r²SCAN+rVV10 gives sodium thorium iridium silicide (NaThIr3Si3) (space group P4/nmm, tetragonal) a cell volume per atom of 17.8 Å³/atom. r²SCAN+rVV10 gives copper cobalt palladium telluride (CuCo4Pd2Te12) (space group C2/m, monoclinic) a cell volume per atom of 22.3 Å³/atom. r²SCAN+rVV10 gives platinum bismuth arsenide (Pt21Bi2As6) (space group Fm-3m, cubic) (spin polarisation off) a cell volume per atom of 16.6 Å³/atom. DFT (r2SCAN) gives actinium beryllium oxide (Ac4Be3O9) (space group R32, rhombohedral) a cell volume per atom of 14.0 Å³/atom. optB86b-vdW gives indium molybdenum sulfide (In3Mo2S7) (space group P-6, hexagonal) a cell volume per atom of 22.7 Å³/atom. r²SCAN+rVV10 predicts that Y9Bi2RuSe6 (space group R-3) has a cell volume per atom of 25.6 Å³/atom. DFT (r2SCAN) gives NiPdAu5CdIn (space group P1) a cell volume per atom of 17.0 Å³/atom. DFT (r2SCAN) gives tungsten molybdenum nitride (WMo2N3) (space group P4/mmm, tetragonal) a cell volume per atom of 11.4 Å³/atom. DFT (r2SCAN) gives Cs3Bi7O9Te3 (space group P-3, trigonal) a cell volume per atom of 29.5 Å³/atom. DFT (r2SCAN) predicts that intermetallic Ta11Pd (space group Cmmm, orthorhombic) has a cell volume per atom of 18.0 Å³/atom. r²SCAN+D4 gives La3GeTe2 (space group P-3m1, trigonal) a cell volume per atom of 33.1 Å³/atom. DFT (r2SCAN) predicts that intermetallic RhAuCd2 (space group P4/mmm, tetragonal) has a cell volume per atom of 17.3 Å³/atom.